DFT results

Q: What does LAK on r²SCAN geometries give for a Zn atom (bonded to 4 O; 3.58 Å from the defect) at an O vacancy holding one H (charge +1; as H on metal; the missing O was bonded to 1 Ga and 2 Zn; nearest metals Ga at 1.7 Å, Zn at 2.2 Å, Zn at 2.3 Å, Ga at 3.2 Å and Ga at 3.4 Å) in a-InGaZnO₄ (remark: such values missed their lab check; a learned potential made the glass)?
A: The quadrupole coupling C_Q of ⁶⁷Zn is 31.9 MHz.